Calculated properties

| crystal | system | functional | remark | static permittivity perpendicular to c (at fixed strain) | static permittivity along c (at fixed strain) |
|---|---|---|---|---|---|
| wurtzite GaN with Sc on 25% of the cation sites, with the dopants filling whole columns along c | stress-free, Ga36Sc12N48 cell | DFT (PBEsol) | not checked against measurements | 11.02 | 12.83 |